When TaRuFeZn [#216] is calculated with HSE06, the net magnetization is 0.49 μB/atom. When Zr4PdAu [I422] is calculated with HSE06, the minimum optical phonon frequency ω_min at the Γ point (imaginary modes negative) is 101.3 cm-1.